DFT results

DFT (r2SCAN) run on Cs2Li2SiO4 (P-1) finished: rms displacement along one axis at 298 K (Cs) = 0.136 Å, rms displacement along one axis at 298 K (Li) = 0.117 Å, rms displacement along one axis at 298 K (Si) = 0.090 Å, rms displacement along one axis at 298 K (O) = 0.114 Å
DFT (r2SCAN) run on thallium tetrafluoroborate (Pnma) finished: rms displacement along one axis at 298 K (Tl) = 0.187 Å, rms displacement along one axis at 298 K (B) = 0.181 Å, rms displacement along one axis at 298 K (F) = 0.239 Å
DFT (r2SCAN) run on tin thiohypodiphosphate (P2₁/c) finished: rms displacement along one axis at 298 K (Sn) = 0.178 Å, rms displacement along one axis at 298 K (P) = 0.122 Å, rms displacement along one axis at 298 K (S) = 0.143 Å
DFT (r2SCAN) run on astrakhanite-type Na₂Cd(SO₄)₂·4H₂O finished: rms displacement along one axis at 298 K (Na) = 0.136 Å, rms displacement along one axis at 298 K (Cd) = 0.116 Å, rms displacement along one axis at 298 K (H) = 0.183 Å, rms displacement along one axis at 298 K (S) = 0.106 Å, rms displacement along one axis at 298 K (O) = 0.139 Å